Crystal	Space group	Method	ΔH_f [eV per atom]
Si₆₄F	No. 215	DFT-r2SCAN	0.0
SrSnSb	No. 63	r2SCAN+rVV10	-0.7
Ca₃AgSn₃	No. 12	DFT-r2SCAN	-0.7
RbTlGa₂F₈	No. 82	DFT-r2SCAN	-2.8
BaFeCoP2	I-4m2	DFT-r2SCAN	-0.8
Ti2MnCu	P4/mmm	DFT-r2SCAN	-0.1
Rb₃NpF₈	No. 139	r2SCAN+U	-3.4
ZrTaAs	No. 62	DFT-r2SCAN	-0.9
Mg2ZrNi9	R-3m	DFT-r2SCAN	-0.2
MgCrSi₂O₆	No. 61	r2SCAN+U	-2.9
Ta2W3Mo2	R-3m	DFT-r2SCAN	-0.1
Y₂Fe₂C₃	No. 12	DFT-r2SCAN	-0.2